Simulation summary

## SrSc2O2 [I4/mmm, tetragonal]
r²SCAN results
crystal density: 3.42 g cm⁻³
ΔE vs. competing phases: 76 meV per atom
cohesive energy per atom: 5.60 eV atom⁻¹
N(EF): 0.43 per eV per atom